{"compound": "melt-quenched amorphous (Ta2O5)0.24(Bi2O3)0.093(TeO2)0.667", "method": "r2SCAN+rVV10", "remark": "a learned potential made the glass", "mean Z*_Bi [e]": 4.57, "mean Z*_O [e]": -2.44, "mean Z*_Ta [e]": 6.40, "mean Z*_Te [e]": 4.38}
{"compound": "melt-quenched amorphous Li37.5P12.5S50 (at.%)", "method": "r2SCAN+rVV10", "remark": "a learned potential made the glass", "mean Z*_Li [e]": 1.12, "mean Z*_P [e]": 2.20, "mean Z*_S [e]": -1.37}
{"compound": "melt-quenched amorphous Si0.61Al0.39O1.381N0.283", "method": "r2SCAN+rVV10", "remark": "a learned potential made the glass", "mean Z*_Al [e]": 2.72, "mean Z*_N [e]": -2.05, "mean Z*_O [e]": -1.76, "mean Z*_Si [e]": 3.17}
{"compound": "melt-quenched amorphous (In2O3)0.333(HfO2)0.32(ZnO)0.187(SnO2)0.16", "method": "r2SCAN+rVV10", "remark": "a learned potential made the glass", "mean Z*_Hf [e]": 4.83, "mean Z*_In [e]": 3.34, "mean Z*_O [e]": -2.25, "mean Z*_Sn [e]": 4.04, "mean Z*_Zn [e]": 2.14}
{"compound": "melt-quenched amorphous (ZrO2)0.66(HfO2)0.34", "method": "r2SCAN+rVV10", "remark": "a learned potential made the glass", "mean Z*_Hf [e]": 5.06, "mean Z*_O [e]": -2.57, "mean Z*_Zr [e]": 5.18}
{"compound": "melt-quenched amorphous Ge25Sb25Se50 (at.%)", "method": "r2SCAN+rVV10", "remark": "a learned potential made the glass", "mean Z*_Ge [e]": 2.19, "mean Z*_Sb [e]": 1.97, "mean Z*_Se [e]": -2.13}
{"compound": "melt-quenched amorphous Ge25As24Te51", "method": "r2SCAN+rVV10", "remark": "a learned potential made the glass", "mean Z*_As [e]": 0.36, "mean Z*_Ge [e]": 1.94, "mean Z*_Te [e]": -1.11}
{"compound": "melt-quenched amorphous In11Sn7S82", "method": "r2SCAN+rVV10", "remark": "a learned potential made the glass", "mean Z*_In [e]": 3.07, "mean Z*_S [e]": -0.68, "mean Z*_Sn [e]": 3.32}
{"compound": "amorphous Si72N28 at 2.377 g/cm³", "method": "r2SCAN+rVV10", "remark": "a learned potential made the glass", "mean Z*_N [e]": -3.17, "mean Z*_Si [e]": 1.23}
{"compound": "melt-quenched amorphous Si0.6Mg0.4O0.625N0.65", "method": "r2SCAN+rVV10", "remark": "a learned potential made the glass", "mean Z*_Mg [e]": 2.07, "mean Z*_N [e]": -2.27, "mean Z*_O [e]": -1.94, "mean Z*_Si [e]": 3.11}
{"compound": "non-crystalline TiO₂-La₂O₃-Al₂O₃ (molar ratio 72.6:19.7:7.6)", "method": "r2SCAN+rVV10", "remark": "a learned potential made the glass", "mean Z*_Al [e]": 3.05, "mean Z*_La [e]": 4.38, "mean Z*_O [e]": -2.49, "mean Z*_Ti [e]": 4.77}
{"compound": "amorphous Hf44Sc44Y12 oxide", "method": "r2SCAN+rVV10", "remark": "a learned potential made the glass", "mean Z*_Hf [e]": 4.92, "mean Z*_O [e]": -2.47, "mean Z*_Sc [e]": 3.75, "mean Z*_Y [e]": 3.88}
{"compound": "amorphous Si67La19Al14 oxynitride with 60% N", "method": "r2SCAN+rVV10", "remark": "a learned potential made the glass", "mean Z*_Al [e]": 2.72, "mean Z*_La [e]": 4.01, "mean Z*_N [e]": -2.46, "mean Z*_O [e]": -2.12, "mean Z*_Si [e]": 3.20}
{"compound": "melt-quenched amorphous (Al2O3)0.25(MgO)0.387(SiO2)0.362", "method": "r2SCAN+rVV10", "remark": "a learned potential made the glass", "mean Z*_Al [e]": 2.71, "mean Z*_Mg [e]": 2.05, "mean Z*_O [e]": -1.75, "mean Z*_Si [e]": 3.05}
{"compound": "melt-quenched amorphous Ge37As23Se40", "method": "r2SCAN+rVV10", "remark": "a learned potential made the glass", "mean Z*_As [e]": -0.21, "mean Z*_Ge [e]": 1.99, "mean Z*_Se [e]": -1.76}
{"compound": "melt-quenched amorphous (SiO2)0.526(GeO2)0.331(Al2O3)0.074(B2O3)0.069", "method": "r2SCAN+rVV10", "remark": "a learned potential made the glass", "mean Z*_Al [e]": 2.71, "mean Z*_B [e]": 2.25, "mean Z*_Ge [e]": 3.24, "mean Z*_O [e]": -1.63, "mean Z*_Si [e]": 3.27}
{"compound": "melt-quenched amorphous (Al2O3)0.474(Y2O3)0.281(SrO)0.246", "method": "r2SCAN+rVV10", "remark": "a learned potential made the glass", "mean Z*_Al [e]": 2.62, "mean Z*_O [e]": -2.02, "mean Z*_Sr [e]": 2.48, "mean Z*_Y [e]": 3.55}
{"compound": "melt-quenched amorphous (Ta2O5)0.418(HfO2)0.582", "method": "r2SCAN+rVV10", "remark": "a learned potential made the glass", "mean Z*_Hf [e]": 5.23, "mean Z*_O [e]": -2.45, "mean Z*_Ta [e]": 5.94}
{"compound": "amorphous Si56H29N15 at 2.368 g/cm³", "method": "r2SCAN+rVV10", "remark": "a learned potential made the glass", "mean Z*_H [e]": -0.60, "mean Z*_N [e]": -3.08, "mean Z*_Si [e]": 1.14}
{"compound": "melt-quenched amorphous (HfO2)0.742(Al2O3)0.151(Ta2O5)0.107", "method": "r2SCAN+rVV10", "remark": "a learned potential made the glass", "mean Z*_Al [e]": 3.06, "mean Z*_Hf [e]": 4.96, "mean Z*_O [e]": -2.37, "mean Z*_Ta [e]": 5.79}
{"compound": "amorphous Ge19Sb17Se64", "method": "r2SCAN+rVV10", "remark": "a learned potential made the glass", "mean Z*_Ge [e]": 2.47, "mean Z*_Sb [e]": 2.58, "mean Z*_Se [e]": -1.42}
{"compound": "melt-quenched amorphous Ge25Si6Te41Se28", "method": "r2SCAN+rVV10", "remark": "a learned potential made the glass", "mean Z*_Ge [e]": 2.17, "mean Z*_Se [e]": -1.61, "mean Z*_Si [e]": 2.40, "mean Z*_Te [e]": -0.58}
{"compound": "melt-quenched amorphous (Al2O3)0.258(MgO)0.34(HfO2)0.226(SiO2)0.176", "method": "r2SCAN+rVV10", "remark": "a learned potential made the glass", "mean Z*_Al [e]": 2.75, "mean Z*_Hf [e]": 4.50, "mean Z*_Mg [e]": 2.08, "mean Z*_O [e]": -1.93, "mean Z*_Si [e]": 3.26}
{"compound": "melt-quenched amorphous (ZnO)0.824(In2O3)0.07(SiO2)0.107", "method": "r2SCAN+rVV10", "remark": "a learned potential made the glass", "mean Z*_In [e]": 3.11, "mean Z*_O [e]": -2.00, "mean Z*_Si [e]": 3.17, "mean Z*_Zn [e]": 2.09}
{"compound": "melt-quenched amorphous Sb37Te63", "method": "r2SCAN+rVV10", "remark": "a learned potential made the glass", "mean Z*_Sb [e]": 3.60, "mean Z*_Te [e]": -2.09}
{"compound": "melt-quenched amorphous (La2O3)0.527(HfO2)0.397(ZrO2)0.076", "method": "r2SCAN+rVV10", "remark": "a learned potential made the glass", "mean Z*_Hf [e]": 4.69, "mean Z*_La [e]": 4.13, "mean Z*_O [e]": -2.60, "mean Z*_Zr [e]": 4.91}
{"compound": "melt-quenched amorphous (SiO2)0.684(Al2O3)0.184(B2O3)0.132", "method": "r2SCAN+rVV10", "remark": "a learned potential made the glass", "mean Z*_Al [e]": 2.69, "mean Z*_B [e]": 2.23, "mean Z*_O [e]": -1.63, "mean Z*_Si [e]": 3.23}
{"compound": "melt-quenched amorphous Ge23Si5Te62Se10", "method": "r2SCAN+rVV10", "remark": "a learned potential made the glass", "mean Z*_Ge [e]": 2.12, "mean Z*_Se [e]": -1.63, "mean Z*_Si [e]": 2.29, "mean Z*_Te [e]": -0.70}
{"compound": "melt-quenched amorphous (La2O3)0.72(Al2O3)0.28", "method": "r2SCAN+rVV10", "remark": "a learned potential made the glass", "mean Z*_Al [e]": 2.64, "mean Z*_La [e]": 4.00, "mean Z*_O [e]": -2.42}
{"compound": "melt-quenched amorphous (SiO2)0.83(B2O3)0.14(P2O5)0.029", "method": "r2SCAN+rVV10", "remark": "a learned potential made the glass; the cells have voids", "mean Z*_B [e]": 2.26, "mean Z*_O [e]": -1.56, "mean Z*_P [e]": 3.33, "mean Z*_Si [e]": 3.19}
{"compound": "melt-quenched amorphous Al0.62Hf0.38O1.25N0.293", "method": "r2SCAN+rVV10", "remark": "a learned potential made the glass", "mean Z*_Al [e]": 2.85, "mean Z*_Hf [e]": 4.59, "mean Z*_N [e]": -2.61, "mean Z*_O [e]": -2.20}
{"compound": "melt-quenched amorphous (SiO2)0.84(TiO2)0.16", "method": "r2SCAN+rVV10", "remark": "a learned potential made the glass", "mean Z*_O [e]": -1.71, "mean Z*_Si [e]": 3.36, "mean Z*_Ti [e]": 3.74}